Q: What does RPBE on r²SCAN geometries give for interstitial In in VN [P-6m2] (remark: not checked against measurements; a structure wasn't relaxed in its final electronic state; it pushes an atom of V off its site)?
A: The solution energy (against bulk In) is 15.09 eV.

Task: estimate the harmonic transition-state theory on r²SCAN+rVV10//rev-vdW-DF2 result for the reaction Rh(C2H4)2(acac)* → Rh(CH3C(O)CHC(CH2)O)(C2H4)2* + H* on Rh(111) precovered with 7.6 CO per nm² (1.57 nm² cell, acac: acetylacetonate) (remark: the same calculation in rev-vdW-DF2 missed its lab check on clean surfaces' barriers; any barrier to entering the layer is left out; the slab's lower magnetic state isn't used; may be too fast, as any rise to the separated fragments isn't counted).
Answer: log10 of the reaction probability per collision from the gas (300 °C, if the layer doesn't block it) 0.0

Task: estimate the r²SCAN with half a core hole result for an O atom (neighbours Ga at 1.97 Å (which has 4 O), Zn at 1.97 Å (4 O), Zn at 2.10 Å (4 O), Zn at 2.11 Å (4 O); 3.89 Å from the defect) at an O vacancy (charge 0; the missing O was bonded to 3 Ga; nearest metals Ga at 1.6 Å, Ga at 1.7 Å, Zn at 3.4 Å, Zn at 3.4 Å and Ga at 3.5 Å) in amorphous Ga-Zn oxide (Ga:Zn = 2:1) (1 eV broadening, energy scale calibrated to ZnO's measured peak) (remark: not checked against measurements; a learned potential made the glass; includes a lasting rearrangement of the glass).
Answer: peak cross-section of the O K-edge absorption (1st of 3 peaks) 1.72 Mb, peak cross-section of the O K-edge absorption (2nd of 3 peaks) 0.65 Mb and peak cross-section of the O K-edge absorption (3rd of 3 peaks) 0.55 Mb

Task: estimate the HSE06 ΔSCF on r²SCAN+rVV10 geometries result for a surface Hf atom (bonded to 5 O, and to O of the adsorbate; 1.8 Å below the adsorbate-free surface's top heavy atom) beside reacted acetylacetone (enol) (split into C5H7O2 (on Hf) and H (on O)) on bare a-HfO$_2$ (at a coverage of 0.84/nm²) (remark: its lab check passed, but had no case like this; one small patch, and a learned potential made the glass; its calibration, in a metal, may not carry over; other products may be lower; less sure for a transition metal in a compound).
Answer: core-level Hf 4f7/2 binding energy (from the vacuum level of the adsorbate-free surface, calibrated to one measured line) 22.11 eV

Task: estimate the transition-state theory on r²SCAN+rVV10 with rev-vdW-DF2's prefactor result for a single Ga adatom on bare cubic TaN(100), distorted (remark: this method missed its lab check on barriers; the slab's magnetism may be an artefact; a soft, vacancy-free slab, unlike the real crystal).
Answer: rate per path of hopping in the easiest direction (25 °C) 29000 s⁻¹, rate per path of hopping in the easiest direction (100 °C) 1e+06 s⁻¹, rate per path of hopping in the easiest direction (250 °C) 6.2e+07 s⁻¹ and rate per path of hopping in the easiest direction (400 °C) 5.9e+08 s⁻¹

Q: What does harmonic transition-state theory on optB88-vdW//rev-vdW-DF2 give for the reaction SiH3CH3* → CH3* + SiH3* on Si-terminated NiSi2(111) precovered with 9.5 Cl per nm² (1.15 nm² cell) (remark: the same calculation in rev-vdW-DF2 missed its lab check on clean surfaces' barriers; the surface itself rearranges; the barrier may be too high, as the path starts above the reactants' lowest state; the layer rearranges into a higher form than its reference, and a lower one may exist)?
A: The log10 of the forward rate constant in s⁻¹ (200 °C) is -21.4, the log10 of the forward rate constant in s⁻¹ (300 °C) is -15.8 and the log10 of the forward rate constant in s⁻¹ (400 °C) is -11.9.

Q: What does rev-vdW-DF2 give for the elementary step Si$_3$H$_8$* → SiH$_3$SiH$_2$SiH$_2$* + H* on the Si termination of Mo$_3$Si(110) at 14.8 nm⁻² F precoverage (cell cross-section 1.35 nm^2) (remark: not checked against measurements; the surface itself rearranges; the layer rearranges into a lower form than its reference; it may split as it lands; the layer has a lower arrangement that the search missed; may include a further rebuilding of the surface)?
A: The reaction energy (each species adsorbed separately) is -0.39 eV.

Q: What does optB86b-vdW give for the 2D heterojunction of monolayer SnS$_2$ and polar α-In$_2$Se$_3$-structured monolayer In$_2$Te$_3$ (2×2 SnS$_2$ on the tetrahedral side of a √3×√3 polar layer strained to match, 30° twist, P toward SnS$_2$) (remark: not checked against measurements; rough, as the gap is nearly or fully closed; sensitive to the choice of valence shells)?
A: The interlayer binding energy is 17.18 meV/Å² and the interlayer spacing between the facing atomic planes is 3.420 Å.

Task: estimate the ωB97M-V/SMD//B3LYP-D4 result for transition state 2 in the aqueous-phase scission of the Sn-O bond of Sn(OH)-OSnOH, a cluster model of SnO, by intact-O-O H$_2$O$_2$ (3 further explicit waters, etchant at 1 mol/L, a path on which the metal first binds the new group; at this point: Sn-O forms and H transfer).
Answer: Sn-O Wiberg bond order (bond to the leaving group) 0.43, intrinsic atomic orbital charge on the central Sn 1.08 e, intrinsic atomic orbital charge on the leaving O -0.86 e and Sn-O Wiberg bond order (forming bond) 0.16

Task: estimate the HISS result for a vacancy–Si defect pair ($\mathrm{V_{Ga}}$–$\mathrm{Si_{As}}$) in gallium arsenide (spin magnetic moments of 0 and 1 μB in charge states 0 and -1, respectively) (remark: it has rearranged away from the named sites; the same atoms are lower as another defect; one charge is never the lowest (negative U); this method missed its lab check).
Answer: transition level above valence band (0/-1) 0.59 eV and transition level below conduction band (0/-1) 1.12 eV

Q: What does r²SCAN give for Si diffusion along the Σ9 (114)[1$\bar{1}$0] STGB in bcc Mo (remark: this method missed its lab check; may depend on the cell's width)?
A: The migration barrier of the Si interstitial or interstitialcy (along [22-1]) is 3.05 eV.

Q: What does ωB97X-D3(BJ) give for the product complex of the gas-phase ligand exchange Zr(N(CH3)2)4 + SiH2Cl2 → Zr(N(CH3)2)3Cl + SiH2ClN(CH3)2 (calculated as a singlet)?
A: The entropy at 298 K and 1 bar relative to the separated reactants is -231.9 J/(mol K), the N-Si distance (additional bond between the two reactants) is 2.01 Å, the N-Si Mayer bond order (additional bond between the two reactants) is 0.57 and the total Hirshfeld charge on the first reactant's atoms is 0.37 e.

Q: What does r²SCAN on r²SCAN+rVV10 geometries give for a C atom (in CH3AlClO3; bonded to 2 H, O and Al) of the adsorbed product of the step O-AlMeCl* + O3 → O-AlCl(CH2-OOOH)* (earlier: AlMe2Cl monomer binds at O-H and loses Me as CH4) on α-cristobalite SiO$_2$(101) surface with 4.9 single silanol groups per nm² (at a coverage of 0.61/nm²) (remark: the product may have lower forms)?
A: The Bader charge of C (ground state) is -0.21 e, the Bader charge of C (with the core hole, counting its charge) is -0.82 e and the adsorbate's gain of Bader electrons with the core hole (which overstates the charge transfer) is 0.11.

Task: estimate the r²SCAN+rVV10 result for initially bare ZrN(100) with 9.5 N per 100 Å² replaced by O (0.84 nm^2 surface supercell).
Answer: work function 3.61 eV and change in work function from the unmodified surface 1.33 eV

Task: estimate the rev-vdW-DF2 result for the reaction Ti(CH3CH(CH3)O)* → Ti(CH3CH(CH2)O)* + H* on Si/Ti-terminated C54-TiSi2(131) (axes a < b < c) (remark: the barrier may be too low, as DFT didn't follow the whole path).
Answer: C-H distance in the transition state (breaking bond) 1.49 Å, magnitude of the transition state's imaginary frequency (rigid slab) 1126 cm-1, net Bader charge on the adsorbate in the transition state 0.22 e and zero-point correction to the forward barrier -0.17 eV

Q: What does r²SCAN ΔSCF on HSE06 geometries give for an In atom (bonded to 6 O at 2.06 to 2.43 Å; 2.4 Å from the defect's centre; 5.3 Å into the amorphous InGa3Zn2O8 from the other interface) at an O vacancy (charge +2; 6.5 Å into the amorphous InGa3Zn2O8 from the interface) in a stack of non-crystalline Al$_2$O$_3$ layer over a non-crystalline InGa$_3$Zn$_2$O$_8$ underlayer (remark: atoms' shifts narrowly missed their lab check; one small model of the interface; includes a wider rearrangement of the stack; atoms move off their sites)?
A: The core-level In 3d binding-energy shift (relative to the mean line inside the amorphous InGa3Zn2O8 without the defect) is 0.56 eV.

Q: What does HSE give for an O vacancy with 2 Al substituting for 2 neighboring Hf near the a-HfO$_2$/a-SiO$_2$ interface (1.2 Å from interface 1 on the amorphous HfO$_2$ side) (remark: one site in one model; the glass itself may hold the carrier; a nearby site is lower; a lower state of another sort isn't counted; includes a wider rearrangement of the stack; involves a charge at which the stack's own anions bond to each other; this method missed its lab check)?
A: The transition level above valence band of amorphous HfO2 (+2/0) is 0.37 eV.

Task: estimate the r²SCAN on r²SCAN+rVV10 geometries result for a Hf atom (bonded to 3 N and C, and to 3 W of the surface) of intact adsorbed HfCp(NMe2)3 on bare W(110) (coverage 0.88 per nm²) (remark: partly dissociated, with a bond stretched by over 18%).
Answer: Bader charge of Hf (ground state) 2.06 e, Bader charge of Hf (with the core hole, counting its charge) 1.72 e and adsorbate's gain of Bader electrons with the core hole (which overstates the charge transfer) 1.14

Task: estimate the GGA-PBEsol result for vacancy-compensated Eu-doped Pca2₁ HfO$_2$, Eu on 6.25% of cation sites and vacancies on 1.56% of O sites (zero stress, single Hf$_{30}$Eu$_2$O$_{63}$ SQS cell, homogeneous polarization switching with polar and spacer layers interchanged) (remark: not checked against measurements).
Answer: energy of the reversed state relative to the start, with the dopants left in place 19.2 meV per formula unit and spontaneous polarization (half the charge switched along c) 48.8 μC/cm²

Q: What does PBEsol on rescaled r²SCAN geometries give for a free-standing 0.45 nm thick (100) film of OsAl [Pm-3m] (3 atomic layers, both faces Al-terminated) (remark: not checked against measurements; the relaxation wasn't fully converged)?
A: The excess energy over the bulk crystal (0 K, surplus atoms referred to Al metal) is 0.471 eV/atom and the excess energy per nominal surface area (0 K, surplus atoms referred to Al metal) is 1.26 J/m².

Task: estimate the DD-r²SCAN + one-dimensional multiphonon theory with HSE06 coupling result for La on Al's site next to a vacancy of O in α-Al2O3 [R-3c] (net spin 1 μB at charge +1 and 0 μB at charge 0) (remark: other routes probably dominate; such values missed their lab check badly, and real capture can be far faster).
Answer: direct multiphonon capture cross-section at 300 K (electron capture at charge +1) 1.4e-23 cm²

Task: estimate the HSE result for a La–F defect pair ($\mathrm{La_{Zr}}$–$\mathrm{F_{O}}$) in ordered Hf$_{0.5}$Zr$_{0.5}$O$_2$ [Pc, No. 7] (polar orthorhombic phase, Hf and Zr in alternate (001) planes, charge -1, spin 1/2, on the O site with 1 Hf and 2 Zr at a mean 2.11 Å, about C1 symmetry, nucleus: Zr with 7 O at 2.07 to 2.22 Å, 3.3 Å from the atom with the most spin) (remark: this charge is never the stable one).
Answer: net spin on the atom (in its Voronoi cell) 0.093 electrons, net s spin on the atom (in its PAW sphere) 0.007 electrons and net d spin on the atom (in its PAW sphere) 0.067 electrons

Q: What does GGA-PBEsol give for Mg replacing Co at the coincident-site interface formed by Si-terminated CoSi$_2$(111) and N-terminated WC-type TaN(0001) (areal solute density 1/0.86 nm⁻², commensurate 7:12 surface cells, θ = 10.9°, ε(TaN) = -2.2%, -2.2%) (remark: the same calculation in r2SCAN missed its lab check; an idealized interface, with no sites tried inside the TaN; may depend strongly on the coverage; a lower structure may exist; the clean interface may be only metastable; the conductor would break within itself first; the fracture surfaces are metastable)?
A: The Rice-Wang change in the work of separation per solute atom (negative if embrittling) (solute on the CoSi2 fracture surface) is 0.51 eV.

Task: estimate the HSE06 on r²SCAN geometries result for an O atom (bonded to 4 Zn; 3.04 Å from the defect) at an O vacancy holding one H (charge +1; as H on metal; the missing O was bonded to 2 In and 2 Zn; nearest metals Zn at 2.0 Å, Zn at 2.0 Å, In at 2.2 Å, In at 2.9 Å and Zn at 3.2 Å) in amorphous In-Zn oxide (In:Zn = 1:5) (remark: such values missed their lab check; a learned potential made the glass; the sign means little, as η is near 1).
Answer: quadrupole coupling C_Q of ¹⁷O -1.40 MHz

Q: What does LAK on r²SCAN geometries give for an O atom (of a hydroxyl; neighbours Ga at 1.96 Å (which has 5 O), Ga at 1.99 Å (5 O); H at 0.988 Å; 0.99 Å from the defect) at interstitial H (charge -1; as a hydroxyl; nearest metals Ga at 2.4 Å, Ga at 2.6 Å, Ga at 2.6 Å, Ga at 2.7 Å and Ga at 2.8 Å) in amorphous Ga$_2$O$_3$ (a-Ga$_2$O$_3$) (remark: such values missed their lab check; a learned potential made the glass; metals trap two of the electrons; includes a lasting rearrangement of the glass)?
A: The quadrupole coupling C_Q of ¹⁷O is -5.07 MHz and the field-gradient asymmetry η is 0.71.

Q: What does r²SCAN+rVV10 give for the etch step (*Ge)2GeCl2 + H2O(g) → (*Ge)GeCl2(OH) + *GeH (H2O breaking the Ge-Ge back bond; once the site has reacted with 1 Cl2) on dimerized Ge(100)-(2×1) with one terminal Ge-Cl bond per dimer atom (supercell cross-section 1.28 nm²) (remark: includes the strain of a crowded layer)?
A: The length of the new Ge-O bond in the product is 1.78 Å and the length of the new Ge-H bond in the product is 1.53 Å.

Task: estimate the RPBE on r²SCAN geometries result for the recoil ejection of Ni from the surface of pristine NiAl(110) (0 K, 0.92 nm² cell, Ni kicked outward along the normal, 4 Ni-Ni and 6 Ni-Al bonds to the surface, 0.17 Å below the topmost atom) (remark: not checked against measurements).
Answer: frozen-atom removal energy (to take neutral Ni far away with every atom frozen) 5.38 eV

Task: estimate the B3LYP-D4/C-PCM result for TS1 of aqueous Si-N bond scission by H2O in the SiN cluster model Si(OH)$_3$-NHSiH$_3$ (2 further explicit waters, in pure water, associative path; at this point: Si-O forms and 2 H transfers).
Answer: Si-N distance (bond to the leaving group) 1.960 Å, magnitude of the imaginary frequency 1042 cm-1, Si-O distance (forming bond) 1.941 Å and angle between the forming bond and the bond to the leaving group 177 degrees

Q: What does HSE06 ΔSCF on r²SCAN geometries give for an In atom (neighbours O at 2.01, 2.10, 2.11 and 2.13 Å; nearest metal In at 3.19 Å; 2.47 Å from the defect) at an O vacancy (charge +2; the missing O was bonded to 4 In; nearest metals In at 2.3 Å, In at 2.4 Å, In at 2.5 Å, In at 2.8 Å and Zn at 3.4 Å) in amorphous indium-zinc oxide (2:1 In:Zn) (remark: not checked against measurements; a learned potential made the glass; without the cell's charged background, about 0.2 eV higher per unit of positive charge)?
A: The core-level In 3d binding-energy shift (relative to its element's mean in the defect-free film) is 0.72 eV.

Task: estimate the r²SCAN+rVV10 result for antipolar Pbca-HfO$_2$ with 3.12% of the host cations replaced by strontium and 1.56% of the oxygen sites left vacant to compensate (film constrained in plane to the (001) net of the polar phase, biaxially strained by +2%, own lowest-energy orientation, alloy modeled by one Hf$_{31}$SrO$_{63}$ SQS).
Answer: volume per cation site 33.78 Å³ and mean in-plane stress (positive if tensile) 6.3 GPa

Q: What does RPBE give for intragranular diffusion of Ga in bulk Cu (remark: the same calculation in r2SCAN missed its lab check)?
A: The activation energy including any defect formation is 1.61 eV.

Q: What does harmonic transition-state theory on rev-vdW-DF2 give for the reaction Co(CH$_2$CHCH$_2$)(CO)$_3$* → Co(CO)$_3$* + CH$_2$CHCH$_2$* on Co/Si-terminated CoSi(100) precovered with 5.1 I per nm² (cell cross-section 1.56 nm^2) (remark: this method missed its lab check on clean surfaces' barriers; may be too fast, as any rise to the separated fragments isn't counted)?
A: The log10 of the forward rate constant in s⁻¹ (200 °C) is 3.7, the log10 of the forward rate constant in s⁻¹ (300 °C) is 4.9 and the log10 of the forward rate constant in s⁻¹ (400 °C) is 5.8.